Calculations on Pb3In2O6 in I4/mmm with AM05 yield an effective mass of electrons of 0.46 mₑ.

With HLE17, we obtain for rhombohedral Al$_{7}$As$_{4}$Sb$_{3}$ in R3 an effective mass of electrons of 0.12 mₑ.

With HSE12, we obtain for a 2D sheet of NbSe$_{2}$Cl$_{2}$ (ε$_{yy}$ = +2%, other strain components zero, y in-plane and ⊥ shortest lattice vector) an effective mass of electrons of 1.41 mₑ.

Calculations on tetragonal Pb$_{3}$BeS$_{4}$ in I-42m with HSE03 yield an effective mass of electrons of 0.83 mₑ.

With DFT-PBEsol, we obtain for monoclinic HfAg$_{2}$Ba$_{2}$S$_{5}$ in C2/m (remark: doubtful: the gap is so narrow that the bands may be inverted) an effective mass of electrons of 0.40 mₑ.

With r2SCAN+rVV10, we obtain for monoclinic ZnPb$_{2}$O$_{2}$Cl$_{2}$ in C2/m an effective mass of electrons of 0.45 mₑ.

Calculations on rhombohedral Al$_{4}$C$_{3}$ in R-3m (+1.12% shear deformation between [0001] and [11-20]) with DFT-r2SCAN (remark: doubtful) yield an effective mass of electrons of 0.35 mₑ.

Calculations on GeHF3 in P63 (at 8 GPa) with r2SCAN+D3(BJ) (remark: doubtful: two programs disagree under rVV10) yield an effective mass of electrons of 2.93 mₑ.